Calculated properties

| Compound | Space group | Theory | Formation energy [eV per atom] |
|---|---|---|---|
| LiTbW2O8 | P1 | r2SCAN | -2.74 |
| trigonal calcium beryllium silicide Ca$_{2}$BeSi$_{3}$ | P3m1 | r2SCAN | -0.40 |
| Tl2HgF2 | I4/mmm | optB86b-vdW | -1.41 |
| trigonal Se1 Te1 Zr1 | P3m1 | r²SCAN+D4 | -1.32 |